First-principles data

crystal & symmetry & system & theory & remark & distance from the Rh atom to its nearest neighbour, N (charge +2) [Å] & displacement of the Rh atom from the lattice site (charge +2) [Å] \\
\hline
wurtzite InN & P63mc & Rh on In's site & DD-RSH-CAM & - & 1.93 & 0.02 \\
silicon carbodiimide nitride & Aea2 & substitutional rhodium impurity at the carbon site (Rh$_\text{C}$) & DD-RSH-CAM & this charge state isn't settled & 1.84 & 1.49 \\